{"formula": "wurtzite AlN", "sg": "P6₃mc, no. 186", "case": "zirconium-vacancy pair (Zr_Al–V_N), charge +1, spin 1/2, about Cs symmetry, nucleus: N with 4 Al at 1.90 to 1.96 Å and 1 Zr at 2.79 Å, 2.79 Å from the atom with the most spin", "xc": "HSE06", "smallest-magnitude principal value of the ¹⁴N hyperfine tensor [MHz]": 14.7, "¹⁴N A-tensor eigenvalue of intermediate magnitude [MHz]": 15.0, "largest-magnitude principal component of the nitrogen-14 hyperfine interaction [MHz]": 21.5, "core polarisation term of the ¹⁴N isotropic HFCC [MHz]": -1.71}